rev-vdW-DF2 run on SnInSeCl [Pmn21] finished: formation energy = -0.7 eV per atom